Simulation summary

bare α-Al<sub>2</sub>O<sub>3</sub> (0001) substrate, surface O atom (bonded to 2 Al, and to Si of the adsorbate; 0.3 Å above the adsorbate-free surface's top heavy atom) beside intact adsorbed SiH2(NHtBu)2, coverage = 0.73/nm2 / PBEsol ΔSCF on r²SCAN+rVV10 geometries (remark: its lab check passed, but had no case like this; partly dissociated, with a bond stretched by over 18%; a bond of the surface opens) / O 1s BE (vs. E<sub>vac</sub> of the adsorbate-free surface, one-point calibration to experiment) 536.77 eV / O 1s binding energy shift relative to the substrate peak 1.31 eV
hydroxylated m-HfO<sub>2</sub>(-111) slab with 2.3 singly coordinated and 2.3 bridge-bonded OH groups per nm² of surface, surface O atom (bonded to 2 Hf, and to C of the adsorbate; 0.4 Å below the adsorbate-free surface's top heavy atom) beside reacted CF2 (split into CHF (with H from the slab, on O) and F (on Hf)), coverage = 0.76/nm2 / HSE06 ΔSCF on r²SCAN+rVV10 geometries (remark: its lab check passed, but had no case like this; other products may be lower; less sure, as electrons probably drifted into a level that the hole pulls down) / O 1s BE (vs. E<sub>vac</sub> of the adsorbate-free surface, one-point calibration to experiment) 539.00 eV / O 1s binding energy shift relative to the substrate peak 3.80 eV
α-cristobalite SiO<sub>2</sub>(101) slab with single (Q3) silanols at a coverage of 4.9 nm⁻², surface O atom (bonded to Si, and to Ta of the adsorbate; 0.3 Å below the adsorbate-free surface's top heavy atom) beside the adsorbed product of the step Ta-O-H* + HfCl4 → Ta-O-HfCl3* + HCl (earlier: TaCl5 binds at O-H and loses Cl as HCl, then H2O replaces the grafted group's Cl with OH, releasing HCl (four times)), coverage = 0.61/nm2 / r²SCAN ΔSCF on r²SCAN+rVV10 geometries (remark: its lab check passed, but had no case like this; the product may have lower forms) / O 1s BE (vs. E<sub>vac</sub> of the adsorbate-free surface, one-point calibration to experiment) 537.28 eV / O 1s binding energy shift relative to the substrate peak -0.69 eV / initial-state contribution to the substrate-referenced oxygen 1s binding-energy shift -0.01 eV / relaxation contribution to the O 1s chemical shift with respect to the substrate peak -0.68 eV
bare a-InGaZnO<sub>4</sub> surface, surface O atom (bonded to 2 Ga, and to Si of the adsorbate; 0.2 Å below the adsorbate-free surface's top heavy atom) beside intact adsorbed Si(OEt)4, coverage = 0.86/nm2 / HSE06 ΔSCF on r²SCAN+rVV10 geometries (remark: its lab check passed, but had no case like this; one small patch, and a learned potential made the glass; at best metastable, as a reacted form is lower) / O 1s BE (vs. E<sub>vac</sub> of the adsorbate-free surface, one-point calibration to experiment) 537.06 eV / O 1s binding energy shift relative to the substrate peak 1.02 eV